Compound  Space group  Method  Result
In2AgLiS4  #121  r2SCAN  m_e* 0.24 m_0
Ca2ScRh4Sb3  P-4m2  r2SCAN  elastic modulus c11 142 GPa; elastic modulus c12 79.9 GPa; elastic modulus c13 94.6 GPa; elastic modulus c33 176 GPa; elastic modulus c44 24.6 GPa; elastic modulus c66 54.2 GPa
Zn3CuPt2  #164  r2SCAN  R(450 nm) 47 %; R(550 nm) 65 %; R(633 nm) 78 %; R(650 nm) 79 %
Ba3As4O  #14  r2SCAN+rVV10  hole eff. mass (8° from bc-plane normal) 1.0 m_0; effective hole mass parallel to b 1.2 m_0; valence-band hole effective mass at an angle of 8° to c 2.9 m_0
SrHg2  Imma  r2SCAN  interband part of Im ε(ω) at a photon energy of 0.5 eV 69; interband part of Im ε(ω) at a photon energy of 0.75 eV 31; interband part of Im ε(ω) at a photon energy of 1 eV 19; interband part of Im ε(ω) at a photon energy of 1.25 eV 24; interband part of Im ε(ω) at a photon energy of 1.5 eV 22; interband part of Im ε(ω) at a photon energy of 2 eV 14
natrochalcite-type Mo2Ni2NaO10H3  -  r2SCAN+U  magnetic moment 0.00 μB/atom
Cu2Pd5Mg  #139  r2SCAN  V_zz at the Mg nucleus -0.23 ×10²¹ V/m²; (V_xx − V_yy)/V_zz at the Mg site 0.00; absolute value of the nuclear quadrupole coupling constant of magnesium 1.12 MHz; maximum magnesium nuclear quadrupole resonance (NQR) frequency 0.335 MHz; V_zz at the Cu nucleus 2.17 ×10²¹ V/m²; (V_xx − V_yy)/V_zz at the Cu site 0.71
ZrHf4N4  #87  r2SCAN  absolute value of the nuclear quadrupole coupling constant of zirconium 18.9 MHz; maximum zirconium nuclear quadrupole resonance (NQR) frequency 5.68 MHz; V_zz at the N nucleus 0.43 ×10²¹ V/m²; (V_xx − V_yy)/V_zz at the N site 0.62; absolute value of the nuclear quadrupole coupling constant of nitrogen 0.214 MHz; maximum nitrogen nuclear quadrupole resonance (NQR) frequency 0.194 MHz
Ir3Mo2B5  #44  r2SCAN  Fermi-level DOS including spin-orbit effects 0.32 per eV per atom
AlIn3Sc12  #123  r2SCAN  V_zz at the Al nucleus -0.26 ×10²¹ V/m²; (V_xx − V_yy)/V_zz at the Al site 0.00; absolute value of the nuclear quadrupole coupling constant of aluminum 0.930 MHz; maximum aluminum nuclear quadrupole resonance (NQR) frequency 0.279 MHz
TaHfCrO6  #102  r2SCAN+U  d_NN(Ta–O) 1.97 Å; d_NN(Cr–O) 2.00 Å; d_NN(Hf–O) 2.06 Å
LaMgAgAl  F-43m  r2SCAN  electronic DOS at the Fermi energy 0.40 per eV per atom
C19H18N2  #2  r2SCAN+rVV10  hole effective mass at 24° from [01−1] 1.4 m_0; hole effective mass at 18° from [10−1] 6.9 m_0; hole effective mass at 13° from [111] 42 m_0
lithium cobalt phosphate (LiCoPO4)  #15  r2SCAN+U  valence-band hole effective mass at an angle of 4° to c 2.8 m_0; effective hole mass parallel to b 3.3 m_0; hole eff. mass (4° from bc-plane normal) 20 m_0
SnY6Se3S2  #12  r2SCAN  d_NN(Y–S) 2.75 Å; d_NN(Y–Se) 2.86 Å; d_NN(Y–Sn) 2.93 Å
In4La5Ge  #123  r2SCAN  unscreened Drude ħω_p 3.00 eV; smallest eigenvalue of the unscreened plasma frequency tensor 2.93 eV; lowest bulk plasmon energy 11.75 eV; plasmonic quality factor −ε_1/ε_2 at 633 nm 0.14; solar absorptance α_s (opaque) 40 %; visible transmittance T_vis at a film thickness of 10 nm 21 %
PuAcRb2Te4  #10  r2SCAN+rVV10  m_e* 37.00 m_0
Sc3Ru2Rh  P4/mmm  r2SCAN  V_zz at the Ru nucleus 1.16 ×10²¹ V/m²; (V_xx − V_yy)/V_zz at the Ru site 0.00; absolute value of the nuclear quadrupole coupling constant of ruthenium 12.9 MHz; maximum ruthenium nuclear quadrupole resonance (NQR) frequency 3.86 MHz; V_zz at the Rh nucleus -2.08 ×10²¹ V/m²; (V_xx − V_yy)/V_zz at the Rh site 0.00
Zn11La  #141  r2SCAN  real part of the relative permittivity at 633 nm -10; imaginary permittivity ε″ at 633 nm 48
SrAu2  I41/amd  r2SCAN  unscreened Drude ħω_p 4.19 eV; smallest eigenvalue of the unscreened plasma frequency tensor 3.54 eV; lowest bulk plasmon energy 7.91 eV; solar absorptance α_s (opaque) 49 %; visible transmittance T_vis at a film thickness of 10 nm 36 %; hyperbolic window width 0.00 eV
Y2MnNi3As4  P-4m2  r2SCAN  magnetic moment 0.00 μB/atom
C11H15N3O4S  #2  r2SCAN+rVV10  nitrogen 2p occupation number per atom 3.0; centre of gravity of the occupied N 2p states with respect to the top of the valence band -4.83 eV; sulfur 3p occupation number per atom 1.6; centre of gravity of the occupied S 3p states with respect to the top of the valence band -6.84 eV
RuPdF6  #148  r2SCAN  B/G ratio 1.74; v_l 3.60 km/s; S-wave velocity V_S 2.05 km/s; Debye velocity 2.28 km/s; characteristic Debye temperature Θ 288 K; κ_min 0.77 W m⁻¹ K⁻¹
HfMn2Se6  #12  r2SCAN+rVV10 shifted to the HSE06 gap  calculated absorption onset relative to the band gap 0.50 eV; E_onset (direct absorption, α = 10/μm) 1.17 eV; α_direct at λ = 589 nm 41 per μm; theoretical maximum power conversion efficiency of a 0.5 μm thick solar cell from direct absorption 5.2 %